Simulation summary

WC gives Ti2Sb2TeSe [Imm2] (remark: doubtful: it includes the strain energy of another functional's geometry) a ΔH_mix relative to TiSbTe (Immm) and TiSbSe (Immm) of 20.36 meV per atom.